Ag$_{2}$S$_{3}$ [#166] (at a pressure of 5 GPa) was studied in HISS, where its computed band gap equals 0.00 eV.
ordered Hg$_{0.75}$Zn$_{0.25}$S$_{0.25}$Te$_{0.25}$Se$_{0.5}$ [#38] was studied in vdW-DF2, where its E$_{form}$ equals -0.14 eV/atom.
Within PBEsol+DMFT, ordered Co$_{2}$Si$_{0.5}$Ge$_{0.5}$ [#26] is found to have a largest screened d-shell local moment in the paramagnetic phase of 0.302 Bohr magnetons, an instantaneous d-shell moment (maximum over sites) of 1.417 Bohr magnetons and a m*/m$_{band}$ of 1.586.
SnCl$_{3}$Br [#31] (at a pressure of 1 GPa) was studied in HSE06+D3, where its computed smallest valence-to-conduction band gap at the same k-point equals 4.378 eV and its reciprocal of the direction-averaged inverse hole effective mass equals 1.873 mₑ.
Within r²SCAN, rutile-type RuO$_{2}$ is found to have a D(E) averaged from about 0.2 eV below to about 0.2 eV above E$_{F}$ of 0.510 states/eV per atom.
NbHf$_{3}$CN$_{3}$ [#38] (-0.5% biaxial strain parallel to (001)) was studied in HSE06, where its mean atomic volume equals 11.4 A^3/atom.
InGa2 [I4/mmm] (+2% uniaxial strain along [100]) was studied in r²SCAN, where its mean atomic volume equals 20.8 A^3/atom.
AgPt$_{2}$Sc [#123] was studied in PET-MAD-S 1.6 (machine-learned potential) (remark: without LO-TO splitting), where its highest phonon wavenumber at q = 0 (without LO–TO splitting) equals 210 cm-1.
Al$_{4}$Ga$_{4}$Se$_{7}$S [#156] was studied in HSE06+D3, where its computed band gap equals 1.94 eV.
RuLaC$_{2}$ [#63] was studied in r²SCAN+rVV10 (remark: doubtful: it includes the strain energy of another functional's geometry), where its E$_{form}$ equals -0.32 eV/atom.
ordered Ta$_{0.5}$Nb$_{0.5}$As [#44] (+1.2% biaxial strain parallel to (001)) was studied in vdW-DF2 (remark: without LO-TO splitting), where its highest phonon wavenumber at q = 0 (without LO–TO splitting) equals 229 cm-1.
Mo$_{5}$NbTa$_{2}$ [#139] was studied in PBEsol, where its D(E) averaged from about 0.2 eV below to about 0.2 eV above E$_{F}$ equals 0.527 states/eV per atom, its G$_{VRH}$ equals 108.6 GPa, its isotropic Young's modulus in the Voigt–Reuss–Hill (VRH) scheme equals 284.9 GPa, its single-crystal elastic constant C11 equals 386.2 GPa, its single-crystal elastic constant C12 equals 212.2 GPa and its single-crystal elastic constant C13 equals 156.7 GPa.
Within OFR2, Ag$_{3}$Pt$_{2}$Sc$_{2}$Hf [#38] (at a pressure of 10 GPa) is found to have a D(E) averaged from about 0.2 eV below to about 0.2 eV above E$_{F}$ of 0.530 states/eV per atom.
Cd$_{2}$BeSSe$_{2}$ [#8] was studied in HSE06, where its average distance from the Be site to its 4 nearest neighbors equals 2.245 Å.
Within PBEsol, AgZr3C2 [P63/mmc] is found to have a D(E) averaged from about 0.4 eV below to about 0.4 eV above E$_{F}$ of 0.550 states/eV per atom.
TlSnAgS$_{3}$ [#63] (+1.6% (001) biaxial strain, out-of-plane dimension fixed) was studied in PBEsol, where its lowest photon energy hν with α ≥ 10 μm⁻¹ equals 1.464 eV, its optical reflectivity at a wavelength of 589 nm equals 44.92 %, its refractive index at a wavelength of 589 nm equals 4.516, its refractive index at a wavelength of 193 nm equals 1.342 and its absorption index k at 193 nm equals 1.879.
In$_{2}$Au$_{5}$Cu [#25] (+1% biaxial strain parallel to (010)) was studied in r²SCAN, where its mean atomic volume equals 17.9 A^3/atom.
Within PBEsol+D3(BJ), CuAg$_{3}$S$_{2}$ [#88] is found to have a conduction-band effective mass of 0.47 mₑ.
Within r²SCAN, ZnGeAs$_{2}$ [#160] (remark: doubtful) is found to have an E$_{form}$ of -0.16 eV/atom. In experiments on ZnGeAs2 (I-42d), the formation enthalpy is -73.2 kJ/mol.
In$_{3}$ScS$_{6}$ [#146] was studied in r²SCAN, where its mean atomic volume equals 22.1 A^3/atom.
Within HSE06, ordered ZnS$_{0.25}$Se$_{0.75}$ [#25] is found to have a mean atomic volume of 22.3 A^3/atom.
GaFeY [#129] (+2% biaxial strain parallel to (110)) was studied in PBEsol, where its mean atomic volume equals 18.9 A^3/atom.
CoAg$_{6}$ [#148] was studied in PBEsol, where its spin polarisation in the vicinity of the Fermi level equals -56.12 %, its G$_{VRH}$ equals 39.06 GPa, its isotropic Young's modulus in the Voigt–Reuss–Hill (VRH) scheme equals 106.3 GPa, its single-crystal elastic constant C11 equals 193.6 GPa, its single-crystal elastic constant C12 equals 100.3 GPa and its single-crystal elastic constant C13 equals 87.18 GPa.
Within PBEsol+SOC, NiFeSi [#194] is found to have a computed band gap of 0.00 eV.